Calculated properties

With PBEsol, we obtain for the (110) surface plane of CrZn₄ in #87 (8.4 Å thick film) (remark: doubtful) a spin polarization near the Fermi level of -10.74 %.